Simulation summary

compound & symmetry & system & method & computed electronic band gap [eV] \\
\hline
Au$_2$Tl$_2$Th$_2$Se$_5$S & Amm2, no. 38 & - & hybrid DFT (HSE06) & 2.1 \\
CsAuTe & Pmma & (001) surface, 21.8 Å film & HSE03+SOC & 1.6 \\